DFT results

Compound  Symmetry  System  Theory  Remark  Result
dried non-crystalline SiO2 with strained, surface-exposed Si and free OH at an areal density of 1.4 nm⁻²  -  N atom (bonded to 2 C and Hf) of intact adsorbed HfCp(NMe2)3, adsorbed at an areal density of 0.69/nm²  r2SCAN ΔSCF on r2SCAN+rVV10 geometries  its lab check passed, but had no case like this; one small patch, and a learned potential made the glass; the surface is metastable, as it has a lower form; partly dissociated, with a bond stretched by over 18%  N 1s BE (vs. E_vac of the adsorbate-free surface, one-point calibration to experiment) 404.30 eV
gaseous WF2Cl4  -  -  PBE0-D3(BJ)  -  μ 0.01 D; HOMO energy level -9.24 eV; calculated HOMO–LUMO gap 3.86 eV; zero-point vibrational correction 26.8 kJ mol⁻¹; S°(298 K) 403 J/(mol K); harmonic frequency of the mode with the highest IR intensity 386 cm-1
InGaZnO4 in a low-density amorphous state at 5.24 g/cm³  -  In atom (bonded to 4 O; 3.94 Å from the defect) at an O vacancy holding two H (charge 0; as two H on metals; the missing O was bonded to 2 Ga and 2 Zn; nearest metals Ga at 1.8 Å, Zn at 2.1 Å, Ga at 2.7 Å, Zn at 2.7 Å and Zn at 3.6 Å)  r2SCAN meta-GGA  such values missed their lab check, which had only other elements; a learned potential made the glass; includes a lasting rearrangement of the glass; the sign means little, as η is near 1  C_Q(¹¹⁵In) -379 MHz; quadrupolar asymmetry 0.98
IrAl  Pm-3m  free-standing 1.06 nm thick (110) film, 5 atomic layers, with 7.9 Cl atoms/nm² adsorbed in an ordered layer on the top face, 300 K, current along [001], by projection on atomic spheres  r2SCAN meta-GGA  the adsorbed atoms are so close that they probably repel and overlap  ballistic conductance projected onto the Cl adsorbate, normalized to the total 2.0 %; fraction of the ballistic conductance carried by layer 1 from the top (Al/Ir) 17.4 %; fraction of the ballistic conductance carried by layer 2 from the top (Al/Ir) 17.2 %; fraction of the ballistic conductance carried by layer 3 from the top (Al/Ir) 14.4 %; fraction of the ballistic conductance carried by layer 4 from the top (Al/Ir) 19.2 %; fraction of the ballistic conductance carried by layer 5 from the top (Al/Ir) 29.8 %
Al  Fm-3m  Os substituting for Al at the (111) coherent twin boundary, bulk site taken as the zero of energy  RPBE on rescaled r2SCAN geometries (VASP)  not checked against measurements; the reference site may not be converged  E_site at d = 0.0 Å from the fault center (hexagonal layer) 0.004 eV; site energy ΔE in a cubic (ABC) stacking environment, 2.3 Å from the central plane of the planar defect 0.229 eV; site energy ΔE in a cubic (ABC) stacking environment, 4.6 Å from the central plane of the planar defect -0.016 eV
a-InGaZnO (In:Ga:Zn = 5:1:3)  -  Zn atom (bonded to 3 O and 1 H; to 4 O without the defect; 1.66 Å from the defect) at interstitial H (charge -1; as H on metal; nearest metals Zn at 1.6 Å, Zn at 1.7 Å, Zn at 2.9 Å, In at 2.9 Å and Ga at 3.0 Å)  LAK on r2SCAN geometries  such values missed their lab check; a learned potential made the glass; usually not the lowest form at this charge; the sign means little, as η is near 1  ⁶⁷Zn quadrupole coupling C_Q (eQV_zz/h) 17.1 MHz
YAuSi  P63/mmc  at the r2SCAN equilibrium geometry  r2SCAN + Boltzmann transport with a constant relaxation time  this method missed its lab check on Hall coefficients for a constant mean free path; the mean Hall coefficient's sign depends on the scattering that is assumed  ordinary Hall coefficient R_0 at 295 K in a weak field parallel to a (negative for electron-like carriers) 2.15 ×10⁻¹⁰ m³/C; normal Hall coefficient at 295 K in a weak magnetic field parallel to c (negative for n-type conduction) 18.5 ×10⁻¹⁰ m³/C; ordinary ⟨R_H⟩ (295 K, B → 0, orientation average) 7.62 ×10⁻¹⁰ m³/C
interstitial H2 molecule in amorphous In-Ga-Zn oxide (In:Ga:Zn = 3:2:1)  -  average over sites adjacent to voids  HSE06 + transition-state theory with r2SCAN prefactors  a learned potential made the glass; not checked against measurements  log10 of the lowest-barrier hop's rate per second, charge 0, H2 moving to another site, at 100 °C -3.2; log10 of the lowest-barrier hop's rate per second, charge 0, H2 moving to another site, at 250 °C 1.2; log10 of the lowest-barrier hop's rate per second, charge 0, H2 moving to another site, at 400 °C 3.6